Within r2SCAN+D3(BJ), ZrBi$_{2}$CaO$_{6}$ (R3) (4.5 GPa) is found to have a lowest optical phonon frequency at Γ (imaginary shown as negative) of 83.58 cm⁻¹, a mean high-frequency relative permittivity of 5.355, a static refractive index n(0) averaged over directions of 2.314 and a n$_{e}$ − n$_{o}$ of -0.079. Within TASK, CoMoNb$_{2}$ (P4/mmm) (ε = +3.6% along [001], all other strain components zero) is found to have a mean density of states in a window of roughly ±0.2 eV centred on E$_{F}$ of 0.617 states/eV per atom, a ⟨v$_{F}$⟩ of 4.035 10⁵ m/s, a DOS spin polarization near E$_{F}$ of 44.72 % and a largest local magnetic moment (spin contribution) of 1.733 μB. V$_{6}$CO$_{2}$ (P$\bar{3}$1m) was studied in PBEsol+U, where its calculated bandgap equals 0.00 eV. FeB-type hafnium monosilicide (Pnma) (+3.38% shear deformation between [010] and [100]) was studied in DFT-HSE06, where its calculated bandgap equals 0.00 eV.